DFT results

[r2SCAN+rVV10] Cl-terminated Ge(111) (one Cl per top Ge atom) with 3.2 Cl per nm² additionally adsorbed, simulation cell with a 1.25 nm² cross-section parallel to the surface (remark: a rebuilt layer, which a real surface needn't reach; from a provisional projection): average ICOHP per intact Ge–Ge back bond before the surface is modified, for a lifted surface Ge that goes on to bind 1 added Cl = -5.28 eV, modified-surface mean ICOHP for the intact backbonds to Ge at a lifted surface Ge atom that binds 1 of the introduced Cl atoms = -4.84 eV